Simulation summary

Formula; System; Method; Remark; Result
O vacancy with two H inside, in amorphous InGaO (cation ratio In:Ga = 3:1); at EF = E_CBM, against ½O₂ and ½H₂; HSE06 (relaxed in HSE06); "a learned potential made the glass; not checked against measurements"; "root-mean-square deviation of the formation energy from its site average, charge +2 0.49 eV; root-mean-square deviation of the formation energy from its site average, charge 0 0.26 eV"
F_O defect in amorphous InGaZnO₄ with a low mass density of 5.53 g cm⁻³; at EF = E_CBM, against ½F₂ and ½O₂; HSE06 hybrid DFT; "a learned potential made the glass; not checked against measurements"; root-mean-square deviation of the formation energy from its site average, charge +1 0.40 eV
interstitial H in amorphous In-Ga-Zn oxide (In:Ga:Zn = 1:4:1); Fermi level at the conduction band minimum, against ½H2; r2SCAN meta-GGA; "a learned potential made the glass; not checked against measurements; some of its traps are shallow in r2SCAN, and may ionise in a larger cell"; root-mean-square deviation of the formation energy from its site average, charge -1 0.32 eV
interstitial Cl in non-crystalline In-Zn oxide of metal ratio In:Zn = 1:1; EF = E_CBM, μ = ½E(Cl₂); r2SCAN meta-GGA; "a learned potential made the glass; not checked against measurements"; root-mean-square deviation of the formation energy from its site average, charge -1 0.35 eV
interstitial F in amorphous In-Zn oxide (In:Zn = 1:2); Fermi level at the conduction band minimum, against ½F2; DD-PBE0; "a learned potential made the glass; not checked against measurements"; root-mean-square deviation of the formation energy from its site average, charge -1 0.23 eV
N on O's site in amorphous In-Ga-Zn oxide (In:Ga:Zn = 3:1:1); Fermi level at the conduction band minimum, against ½N2 and ½O2; DD-PBE0; "a learned potential made the glass; not checked against measurements, and a related check on crystals missed"; "root-mean-square deviation of the formation energy from its site average, charge +1 0.50 eV; root-mean-square deviation of the formation energy from its site average, charge -1 0.23 eV"
interstitial fluorine in amorphous indium gallium zinc oxide (In:Ga:Zn = 2:1:1); EF = E_CBM, μ = ½E(F₂); r2SCAN meta-GGA; "a learned potential made the glass; not checked against measurements"; root-mean-square deviation of the formation energy from its site average, charge -1 0.17 eV
an O vacancy holding one H in amorphous In-Ga-Zn oxide (In:Ga:Zn = 3:1:2); Fermi level at the conduction band minimum, against ½O2 and ½H2; DD-PBE0; "a learned potential made the glass; not checked against measurements; some of its traps are shallow in r2SCAN, and may ionise in a larger cell"; root-mean-square deviation of the formation energy from its site average, charge -1 0.55 eV
nitrogen substituting for oxygen in amorphous indium gallium zinc oxide (In:Ga:Zn = 4:2:3); at EF = E_CBM, against ½N₂ and ½O₂; r2SCAN meta-GGA; "a learned potential made the glass; not checked against measurements, and a related check on crystals missed; a single hole may be bound too weakly"; root-mean-square deviation of the formation energy from its site average, charge 0 0.18 eV
interstitial Cl in non-crystalline In-Ga oxide of metal ratio In:Ga = 2:1; EF = E_CBM, μ = ½E(Cl₂); DD-PBE0; "a learned potential made the glass; not checked against measurements"; root-mean-square deviation of the formation energy from its site average, charge -1 0.29 eV
O vacancy with two H inside, in amorphous GaZnO (cation ratio Ga:Zn = 1:5); at EF = E_CBM, against ½O₂ and ½H₂; HISS; "a learned potential made the glass; not checked against measurements"; "root-mean-square deviation of the formation energy from its site average, charge +2 0.36 eV; root-mean-square deviation of the formation energy from its site average, charge 0 0.69 eV"
chlorine interstitial in a-In₂O₃; EF = E_CBM, μ = ½E(Cl₂); HSE06 hybrid DFT; "a learned potential made the glass; not checked against measurements"; root-mean-square deviation of the formation energy from its site average, charge -1 0.44 eV
amorphous indium zinc oxide (2:1 In:Zn) with one O replaced by F; at EF = E_CBM, against ½F₂ and ½O₂; HSE06 (relaxed in HSE06); "a learned potential made the glass; not checked against measurements; only 8 of 16 sites gave a value; the sites that gave a value needn't be typical; some sites trap no further electrons; some of its traps are shallow in r2SCAN, and may ionise in a larger cell"; root-mean-square deviation of the formation energy from its site average, charge -1 0.60 eV
interstitial O in amorphous In-Ga-Zn oxide (In:Ga:Zn = 3:2:1); Fermi level at the conduction band minimum, against ½O2; r2SCAN meta-GGA; "a learned potential made the glass; not checked against measurements, and a related check on crystals missed"; "root-mean-square deviation of the formation energy from its site average, charge 0 0.20 eV; root-mean-square deviation of the formation energy from its site average, charge -2 0.22 eV"
interstitial Cl in amorphous In-Ga oxide (In:Ga = 1:1); Fermi level at the conduction band minimum, against ½Cl2; HSE06 hybrid DFT; "a learned potential made the glass; not checked against measurements"; root-mean-square deviation of the formation energy from its site average, charge -1 0.43 eV
amorphous indium zinc oxide (5:1 In:Zn) with one O replaced by Cl; at EF = E_CBM, against ½Cl₂ and ½O₂; HSE06 hybrid DFT; "a learned potential made the glass; not checked against measurements; the sites that gave a value needn't be typical; some sites trap no further electrons; some of its traps are shallow in r2SCAN, and may ionise in a larger cell"; root-mean-square deviation of the formation energy from its site average, charge -1 0.54 eV
O vacancy with two H inside, in amorphous InZnO (cation ratio In:Zn = 1:5); at EF = E_CBM, against ½O₂ and ½H₂; DD-PBE0; "a learned potential made the glass; not checked against measurements"; "root-mean-square deviation of the formation energy from its site average, charge +2 0.42 eV; root-mean-square deviation of the formation energy from its site average, charge 0 0.36 eV"
single hydrogen atom at an oxygen vacancy site in amorphous In-Ga-Zn oxide, cation ratio In:Ga:Zn = 1:1:2; at EF = E_CBM, against ½O₂ and ½H₂; HISS; "a learned potential made the glass; not checked against measurements"; root-mean-square deviation of the formation energy from its site average, charge +1 0.38 eV
missing oxygen atom in amorphous In-Ga-Zn oxide with In, Ga and Zn in the atomic ratio 1:1:4; EF = E_CBM, μ = ½E(O₂); HSE06 hybrid DFT; "a learned potential made the glass; not checked against measurements; some of its traps are shallow in r2SCAN, and may ionise in a larger cell"; root-mean-square deviation of the formation energy from its site average, charge 0 0.35 eV